Simulation summary

We ran HSE06 on hydrogen interstitial defect in amorphous In-Sn-Zn oxide of metal composition In:Sn:Zn = 1:1:1 (150-atom sample no. 5) (remark: a learned potential made the glass; the activation energy is too high, to judge by measurements on In-Ga-Zn oxides) and found that its long-range migration barrier from the deepest site (charge +1) is 1.55 eV.
We ran DD-RSH-CAM on the Au_Sb defect in orthorhombic Sb2Se3 (Pnma, #62) (on the 4c site with 6 Se neighbours at a mean 2.95 Å) and found that its distance from the Au atom to its nearest neighbour, Se (charge +4) is 2.46 Å, its displacement of the Au atom from the lattice site (charge +4) is 0.65 Å, its distance from the Au atom to its nearest neighbour, Se (charge 0) is 2.50 Å, its displacement of the Au atom from the lattice site (charge 0) is 0.96 Å, its distance from the Au atom to its nearest neighbour, Se (charge -1) is 2.57 Å and its displacement of the Au atom from the lattice site (charge -1) is 0.94 Å.